Calculated properties

Compound & Space group & Method & Remark & Transverse speed of sound in a polycrystal [km/s] & Elastic Debye temperature [K] \\
\hline
HgTi₂I₂Br₂ & No. 12 & BEEF-vdW & doubtful: it relaxed to a cell whose proportions differ from the given one's by over 8% & 1.173 & 118.7 \\
intermetallic SrYAl₂Ga₂ & No. 44 & DFT-PBEsol & - & 3.067 & 368.3 \\
Mg2SeTe & P4/mmm & DFT-PBEsol & - & 2.859 & 330.8 \\
RbCsAg3AuSb2 & Cm & DFT-PBEsol & - & 1.076 & 109.2 \\
ordered MgSb₀.₅As₁.₅ & No. 5 & SevenNet-0 (machine-learned potential) & - & 1.546 & 174.2 \\
ZnMgLi₂Cs₂S₄ & No. 21 & PBE0 & - & 2.338 & 267.0 \\
yttrium lead niobium oxide (YPb₂NbO₆) & No. 12 & DFT-PBEsol & - & 2.503 & 345.9 \\
ordered W₁.₅Mo₃.₅Ta & No. 71 & EAM (force field) & - & 2.951 & 389.0 \\
aluminum niobium oxide (AlNbO₄) & No. 15 & DFT-PBEsol & - & 3.258 & 516.5 \\
KNaCd2BiAs & Imm2 & DFT-PBEsol & - & 1.415 & 154.2 \\
intermetallic Nb₃Rh & No. 225 & DFT-PBEsol & - & 3.023 & 397.6 \\
ordered ZrTe₀.₇₅Se₀.₂₅ & No. 107 & SevenNet-l3i5 (machine-learned potential) & - & 1.735 & 192.8 \\
gadolinium rubidium sodium sulfide (Gd₃RbNa₂S₆) & No. 12 & DFT-PBEsol & - & 2.433 & 277.1 \\
ordered Ge₀.₇Si₀.₃ & No. 160 & DFT-PBEsol & - & 3.461 & 407.3 \\
barium strontium calcium telluride (BaSr₂CaTe₄) & No. 10 & DFT-PBEsol & - & 2.067 & 206.3 \\
Ba2HgBiSb & P21/m & hybrid DFT (HSE06) & - & 1.443 & 140.9 \\
Ag2GeSiSe4 & Fmm2 & DFT-PBEsol & - & 1.594 & 185.2 \\
CaPb2F6 & Immm & DFT-PBEsol & - & 1.970 & 262.8 \\
intermetallic K₂LiBi & No. 63 & HISS & - & 1.603 & 158.1 \\
zinc hafnium oxide (Zn₂HfO₄) & No. 74 & HISS & - & 3.020 & 444.0 \\
Al₄Ga₃InEu₂Ba₂ & No. 107 & DFT-PBEsol & - & 2.072 & 231.5 \\
potassium rubidium thallium iodide (KRbTlI₃) & No. 15 & DFT-PBEsol & - & 1.152 & 108.6 \\
Ca2CdBi2 & Cmc21 & DFT (r2SCAN) & - & 1.722 & 180.2 \\
Al₄InSb₃As₂ & No. 119 & DFT-PBEsol & - & 2.604 & 285.7 \\
potassium gold cadmium sulfide (KAuCdS₂) & No. 13 & DFT-PBEsol & - & 1.312 & 149.1 \\
Mn₂Sr₂OSe₂F₂ & No. 139 & DFT-PBEsol & - & 2.614 & 335.5 \\
Zn₃PbTeSe₃ & No. 6 & HISS & - & 1.549 & 173.2 \\
intermetallic W₂Co₃Cu & No. 166 & DFT-PBEsol & - & 3.162 & 460.9 \\
intermetallic VCu₂ & No. 71 & DFT (r2SCAN) & - & 2.459 & 361.1 \\
Na2Be2AsP & Imma & MACE-MPA-0 (machine-learned potential) & - & 3.328 & 429.7 \\
LaBaTeS & No. 12 & PET-OMAD-S (machine-learned potential) & - & 1.943 & 204.6 \\
Ti₆CN₅ & No. 155 & DFT-PBEsol & - & 5.239 & 814.3 \\